Q: What does HSE06 give for Li on Zr's site in Pb2ZrTiO6 (R3m)?
A: The distance from the Li atom to its nearest neighbour, O (charge -3) is 1.98 Å and the displacement of the Li atom from the lattice site (charge -3) is 0.06 Å.

Q: What does DD-RSH-CAM give for a Liᵢ center in rhombohedral barium titanate?
A: The distance from the Li atom to its nearest neighbour, O (charge +1) is 1.91 Å and the distance from the Li atom to its nearest neighbour, O (charge 0) is 1.92 Å.